First-principles data

derived from HSE06 and from the Bethe-Salpeter equation (on r2SCAN's bands) predicts that RbNaP2O6 (space group P1) has a photon energy of the lowest singlet exciton, which lies its binding energy below the least direct gap in HSE06 of 5.46 eV.
derived from HSE06 and from the Bethe-Salpeter equation (on r2SCAN's bands) gives CsLiTeO3 (space group R3m) a photon energy of the lowest singlet exciton, which lies its binding energy below the least direct gap in HSE06 of 3.43 eV.
derived from HSE06 and from the Bethe-Salpeter equation (on r2SCAN's bands) gives tetragonal RbNa2PO4 (space group I-42m, No. 121) a photon energy of the lowest singlet exciton, which lies its binding energy below the least direct gap in HSE06 of 5.03 eV.
derived from HSE06 and from the Bethe-Salpeter equation (on r2SCAN's bands) predicts that LuAlTeO6 (space group P312) has a photon energy of the lowest singlet exciton, which lies its binding energy below the least direct gap in HSE06 of 4.60 eV.
derived from HSE06 and from the Bethe-Salpeter equation (on r2SCAN's bands) predicts that Cs2Mg(TeO3)2 (space group R-3m) has a photon energy of the lowest singlet exciton, which lies its binding energy below the least direct gap in HSE06 of 3.73 eV.